Al(CH3)3(ads) on CH3-precovered Rh(211) with a CH3 areal density of 7.5 × 10^14 cm⁻² (1.07 nm² cell) was studied in RPBE//rev-vdW-DF2 (remark: the same calculation in rev-vdW-DF2 missed its lab check on clean surfaces; an adsorbed state may be short-lived; it may split as it lands; it binds differently on the clean surface), where its ΔE_ads relative to the clean surface (positive = weaker adsorption) equals 1.00 eV. Within r2SCAN+rVV10//rev-vdW-DF2, TiCpCl3 adsorbed on Al-terminated γ-TiAl(110) precovered with 17.5 Al per nm² (1.37 nm² cell) (remark: the same calculation in rev-vdW-DF2 missed its lab check on clean surfaces; the energy of spin polarization is rev-vdW-DF2's; an adsorbed state may be short-lived; the slab's lower magnetic state isn't used; it binds differently on the clean surface) is found to have a ΔE_ads relative to the clean surface (positive = weaker adsorption) of -0.38 eV. SiH3SiHSiH3 on the Si-terminated CoSi2(111) surface bearing 1.3 N,N′-diisopropylacetamidinate ligands per nm² (1.49 nm² cell, iPr-amd: N,N'-diisopropylacetamidinate) was studied in optB88-vdW//rev-vdW-DF2 (remark: the same calculation in rev-vdW-DF2 missed its lab check on clean surfaces; an adsorbed state may be short-lived; a bond is so stretched that an adsorbate may be little more than its pieces; the clean surface was searched harder than the layer; the clean surface's cell may differ in width), where its ΔE_ads relative to the clean surface (positive = weaker adsorption) equals 0.51 eV. Within r2SCAN+rVV10//rev-vdW-DF2, H2O adsorbed on Ru(0001) precovered with 1.9 (Cp) per nm² (1.59 nm² cell) (remark: the same calculation in rev-vdW-DF2 missed its lab check on clean surfaces; the clean surface's cell may differ in width) is found to have a ΔE_ads relative to the clean surface (positive = weaker adsorption) of 0.10 eV. Within r2SCAN+rVV10//rev-vdW-DF2, NO on Me-amd-precovered Ir(111) (2.5 Me-amd/nm²) (1.61 nm² cell, Me-amd: N,N'-dimethylacetamidinate) (remark: the same calculation in rev-vdW-DF2 missed its lab check on clean surfaces; the clean surface's cell may differ in width) is found to have a ΔE_ads relative to the clean surface (positive = weaker adsorption) of -0.26 eV. Al(N(CH3)2)3 adsorbed on Al-terminated RuAl(100) precovered with 1.9 dmbd per nm² (1.61 nm² cell, dmbd: 2,3-dimethylbutadiene) was studied in optB88-vdW//rev-vdW-DF2 (remark: the same calculation in rev-vdW-DF2 missed its lab check on clean surfaces; it binds differently on the clean surface), where its ΔE_ads relative to the clean surface (positive = weaker adsorption) equals 2.10 eV. adsorbed Al(CH3)3 on IrAl(110) (mixed Al/Ir termination, CH3 precoverage 7.8 nm⁻²) (1.02 nm² cell) was studied in rev-vdW-DF2 (remark: this method missed its lab check on clean surfaces; an adsorbed state may be short-lived; a bond is so stretched that an adsorbate may be little more than its pieces; it binds differently on the clean surface), where its ΔE_ads relative to the clean surface (positive = weaker adsorption) equals 1.32 eV. Within rev-vdW-DF2, HCHO adsorbed on the (110) face of molybdenum with an existing adlayer of 2.3 EtCp/nm² (1.75 nm² cell) (remark: this method missed its lab check on clean surfaces; the clean surface's cell may differ in width) is found to have a ΔE_ads relative to the clean surface (positive = weaker adsorption) of 0.04 eV. Ni(CH2CHCH2)2 adsorbed on Ni/Si-terminated NiSi(111) precovered with 5.2 CH3 per nm² (1.16 nm² cell) was studied in rev-vdW-DF2 (remark: this method missed its lab check on clean surfaces; it binds differently on the clean surface), where its ΔE_ads relative to the clean surface (positive = weaker adsorption) equals 2.73 eV. WO2Cl2 adsorbed on Si-terminated tetragonal WSi2(112) precovered with 12.9 O per nm² (1.24 nm² cell) was studied in optB88-vdW//rev-vdW-DF2 (remark: the same calculation in rev-vdW-DF2 missed its lab check on clean surfaces; the surface itself rearranges; an adsorbed state may be short-lived; it may split as it lands; may include a further rebuilding of the surface; it binds differently on the clean surface), where its ΔE_ads relative to the clean surface (positive = weaker adsorption) equals 1.72 eV. Within RPBE//rev-vdW-DF2, SiHCl3 adsorbed on Si-terminated C54-TiSi2(111) precovered with 5.9 I per nm² (1.36 nm² cell) (remark: the same calculation in rev-vdW-DF2 missed its lab check on clean surfaces; a pose with a barely broken bond is lower; an adsorbed state may be short-lived; the layer has a lower arrangement that the search missed) is found to have a ΔE_ads relative to the clean surface (positive = weaker adsorption) of 0.20 eV. Within rev-vdW-DF2, AlH(CH3)2 adsorbed on the CH3-precovered Al-terminated Al3Ta(110) surface (8.6 CH3/nm²) (1.4 nm² cell) (remark: this method missed its lab check on clean surfaces; an adsorbed state may be short-lived; the layer has a lower arrangement that the search missed; it binds differently on the clean surface) is found to have a ΔE_ads relative to the clean surface (positive = weaker adsorption) of 1.19 eV. Within optB88-vdW//rev-vdW-DF2, SiHI2 adsorbed on Si-terminated MnP-type RhSi(011) (axes b < a < c) precovered with 12.6 Si per nm² (1.58 nm² cell) (remark: the same calculation in rev-vdW-DF2 missed its lab check on clean surfaces; an adsorbed state may be short-lived; the search may have missed a lower arrangement of the layer) is found to have a ΔE_ads relative to the clean surface (positive = weaker adsorption) of 0.64 eV. Within r2SCAN+rVV10//rev-vdW-DF2, Si2H6 adsorbed on Si-terminated tetragonal MoSi2(112) precovered with 1.8 C6H6 per nm² (1.65 nm² cell) (remark: the same calculation in rev-vdW-DF2 missed its lab check on clean surfaces; the clean surface's cell may differ in width) is found to have a ΔE_ads relative to the clean surface (positive = weaker adsorption) of -0.11 eV. SiH3SiHSiH3/PF3-covered δ-Ni2Si(100) (b < a < c, Ni-terminated, 2.9 PF3/nm²) (1.05 nm² cell) was studied in rev-vdW-DF2 (remark: this method missed its lab check on clean surfaces; the layer rearranges into a higher form than its reference, and a lower one may exist; an adsorbate has partly split; a bond is so stretched that an adsorbate may be little more than its pieces; an adsorbed state may be short-lived), where its ΔE_ads relative to the clean surface (positive = weaker adsorption) equals 0.89 eV. Within optB88-vdW//rev-vdW-DF2, SiH3SiH2 adsorbed on Ru/Si-terminated CsCl-type RuSi(110) precovered with 6.2 CO per nm² (0.97 nm² cell) (remark: the same calculation in rev-vdW-DF2 missed its lab check on clean surfaces; a bond is so stretched that an adsorbate may be little more than its pieces; an adsorbed state may be short-lived) is found to have a ΔE_ads relative to the clean surface (positive = weaker adsorption) of 1.09 eV. SiHI2 adsorbed on the Si-terminated TaSi2(10-12) surface pre-covered by 6.5 I nm⁻² (1.53 nm² cell) was studied in rev-vdW-DF2 (remark: this method missed its lab check on clean surfaces; the surface itself rearranges; the layer rearranges into a higher form than its reference, and a lower one may exist; an adsorbed state may be short-lived; the search may have missed a lower arrangement of the layer), where its ΔE_ads relative to the clean surface (positive = weaker adsorption) equals 1.60 eV. Within optB88-vdW//rev-vdW-DF2, Si3H8 on Si-terminated NbSi2(10-12) with 13.7 preadsorbed Si atoms per nm² (1.53 nm² cell) (remark: the same calculation in rev-vdW-DF2 missed its lab check on clean surfaces; an adsorbed state may be short-lived; it may split as it lands; the layer has a lower arrangement that the search missed; it binds differently on the clean surface) is found to have a ΔE_ads relative to the clean surface (positive = weaker adsorption) of 0.41 eV.